{"compound": "slab model of the monoclinic Hf0.5Zr0.5O2 (-111) surface (P21/c, free-standing, 5 cation layers)", "system": "Hf and Zr in alternate planes, 1×2 cell, bare", "method": "r2SCAN+rVV10", "remark": "not checked against measurements", "mean cation–anion bond length in cation layer 1 (numbered from the surface, average of the two faces) [Å]": 2.115, "mean cation–anion bond length in cation layer 2 (numbered from the surface, average of the two faces) [Å]": 2.135, "mean cation–anion bond length in cation layer 3 (numbered from the surface, average of the two faces) [Å]": 2.133}
{"compound": "slab model of the monoclinic HfO2 (110) surface (P21/c, free-standing, 8 cation layers)", "system": "with 1 × (3 O replaced by 2 N) on each face per 38 Å² cell", "method": "r2SCAN+rVV10", "remark": "not checked against measurements", "mean cation–anion bond length in cation layer 1 (numbered from the surface, average of the two faces) [Å]": 2.062, "mean cation–anion bond length in cation layer 2 (numbered from the surface, average of the two faces) [Å]": 2.138, "mean cation–anion bond length in cation layer 3 (numbered from the surface, average of the two faces) [Å]": 2.131, "mean cation–anion bond length in cation layer 4 (numbered from the surface, average of the two faces) [Å]": 2.123}
{"compound": "slab model of the monoclinic ZrO2 (100) surface (P21/c, free-standing, 2 cation layers)", "system": "bare", "method": "r2SCAN+rVV10", "remark": "not checked against measurements", "mean cation–anion bond length in cation layer 1 (numbered from the surface, average of the two faces) [Å]": 2.076}